According to HSE, gamma-Ge$_3$N$_4$ (Fd$\bar{3}$m, #227) has a theoretical band gap of 3.47 eV.